DFT results

amorphous In-Ga-Zn-O (In:Ga:Zn = 2:1:1), In atom (bonded to 5 O; 3.45 Å from the defect) at an O vacancy with one H 2.9 Å away (charge -1; as H on metal; the missing O was bonded to 2 In, 1 Ga and 1 Zn; the metals nearest to the vacant site are Ga at 1.6 Å, In at 1.9 Å, Zn at 2.3 Å, In at 2.3 Å and Zn at 3.0 Å) by r2SCAN (remark: not checked against measurements; a learned potential made the glass; it may ionize in a larger cell; metals trap two of the electrons, and in HSE06 such forms are almost never as stable as charge +1; without the cell's charged background, about 0.2 eV higher per unit of positive charge; with the core hole its sign may differ) → initial-state In 1s binding-energy shift (relative to its element's mean in the defect-free film) -0.04 eV, initial-state In 1s binding-energy shift (relative to the same atom without the defect) -0.27 eV
otherwise H-covered 3C-SiC(001)-2×1, reaction H(g) + CH3* → CH2* + H2(g) (abstraction by a radical) at a surface Si atom, a neighbouring Si bears H, 1.52 nm² cell by r2SCAN+rVV10 (remark: this method missed its lab check on barriers; a lower path may exist) → transition-state energy (relative to the separated reactants) 0.13 eV, reverse barrier (from the adsorbed products) 0.57 eV